{"formula": "Pb2Sn2Se3Te", "sg": "P4mm", "xc": "r2SCAN", "formation energy from the elements [eV atom⁻¹]": -0.5}
{"formula": "Zn2Si", "sg": "Fm-3m", "xc": "PET-OMAD-S (machine-learned potential)", "formation energy from the elements [eV atom⁻¹]": 0.1}
{"formula": "Sr2Mo3O8", "sg": "C2/m", "xc": "r2SCAN", "formation energy from the elements [eV atom⁻¹]": -2.5}
{"formula": "Au2BiSe", "sg": "R-3m, No. 166", "xc": "HSE06", "formation energy from the elements [eV atom⁻¹]": 0.1}
{"formula": "YPt2P2", "sg": "P4/nmm, No. 129", "xc": "HSE06", "remark": "doubtful: it includes the strain energy of another functional's geometry", "formation energy from the elements [eV atom⁻¹]": -1.1}
{"formula": "MnSnSb2O8", "sg": "Cmmm", "xc": "r2SCAN", "remark": "not the ground state", "formation energy from the elements [eV atom⁻¹]": -1.7}
{"formula": "WRu4NiAl2", "sg": "R-3m, No. 166", "xc": "r²SCAN+rVV10", "formation energy from the elements [eV atom⁻¹]": -0.4}
{"formula": "MnCoTiSi2", "sg": "I-4m2, No. 119", "xc": "SOGGA", "formation energy from the elements [eV atom⁻¹]": -0.6}
{"formula": "ScNbZr2Ti4As4", "sg": "Amm2, No. 38", "xc": "HSE06", "remark": "doubtful: it includes the strain energy of another functional's geometry", "formation energy from the elements [eV atom⁻¹]": -1.1}
{"formula": "MgMoF6", "sg": "P-31c, No. 163", "xc": "PBEsol", "formation energy from the elements [eV atom⁻¹]": -2.8}
{"formula": "CsMg4SbBi2", "sg": "P4/mmm, No. 123", "xc": "MACE-MPA-0+D3(BJ) (machine-learned potential)", "formation energy from the elements [eV atom⁻¹]": -0.4}
{"formula": "BaPbSeTe", "sg": "R3m", "xc": "PET-MAD-S 1.6 (machine-learned potential)", "formation energy from the elements [eV atom⁻¹]": -1.4}
{"formula": "MnNbO3", "sg": "R-3c", "xc": "r2SCAN", "formation energy from the elements [eV atom⁻¹]": -2.4}
{"formula": "V5CuCo4", "sg": "P4/mmm, No. 123", "xc": "PBEsol", "formation energy from the elements [eV atom⁻¹]": -0.1}
{"formula": "Nb4Mn4Ru4Al3Ga", "sg": "P-43m, No. 215", "xc": "PET-OMat-S (machine-learned potential)", "formation energy from the elements [eV atom⁻¹]": -0.4}
{"formula": "Mn2SeTe", "sg": "Cm", "xc": "PBEsol", "formation energy from the elements [eV atom⁻¹]": -0.1}